Calculations on LaCo2Sb2 in Fmmm, #69 with PBEsol+SOC yield a N(E) within ~0.4 eV of EF of 0.741 states/eV per atom, a highest spin moment of any atom of 0.864 μ_B and a maximum on-site orbital magnetic moment (absolute value) of 0.080 μ_B.